Simulation summary

ordered Cs$_{0.8}$K$_{0.2}$Au (space group P4/mmm, No. 123), (1 1 0)-oriented surface, 8.8 Å film by DFT-r2SCAN => surface energy γ 0.2 J/m²
corundum-type vanadium(III) oxide, (10-11)-oriented surface, 7.9 Å film by BEEF-vdW (remark: doubtful: it includes the strain energy of another functional's geometry) => surface energy γ 1.4 J/m²
Sc$_{2}$Co$_{2}$Si (space group Immm, No. 71), (1 0 0)-oriented surface, 3.8 Å film by DFT-PBEsol => surface energy γ 1.9 J/m²
ZrMoSi (space group Pnma), (001) surface, 16.3 Å film by MACE-MPA-0 (machine-learned potential) => surface energy γ 2.5 J/m²
indium(I) selenide (space group C2/m, No. 12), (1 0 0)-oriented surface, 9.1 Å film by DFT-PBEsol => surface energy γ 0.4 J/m²
ordered CdS$_{0.2}$Se$_{0.2}$Te$_{0.6}$ (space group Cm, No. 8), (0 1 0)-oriented surface, 6.7 Å film by DFT-HSE06 => surface energy γ 0.3 J/m²
Mg$_{2}$NiGa$_{3}$ (space group Cmcm, No. 63), (0 1 0)-oriented surface, 8.5 Å film by DFT-PBEsol => surface energy γ 1.2 J/m²
Cu$_{3}$SbTe$_{4}$ (space group I-42m, No. 121), (1 0 0)-oriented surface, 6.0 Å film by DFT-r2SCAN => surface energy γ 0.5 J/m²
Fe$_{3}$Co$_{2}$Pd (space group P4/mmm, No. 123), (1 1 0)-oriented surface, 7.7 Å film by DFT-r2SCAN => surface energy γ 2.3 J/m²
SrRhCoSi$_{2}$ (space group I-4m2, No. 119), (1 0 0)-oriented surface, 6.0 Å film by DFT-PBEsol => surface energy γ 1.7 J/m²
CaMnOS (space group Cmc2$_{1}$, No. 36), (1 0 0)-oriented surface, 9.4 Å film by DFT-r2SCAN (remark: not the ground state) => surface energy γ 0.9 J/m²
CaPd2In7 (space group I4/mmm), (100) surface, 9.2 Å film by rev-vdW-DF2 (remark: doubtful: it includes the strain energy of another functional's geometry) => surface energy γ 0.8 J/m²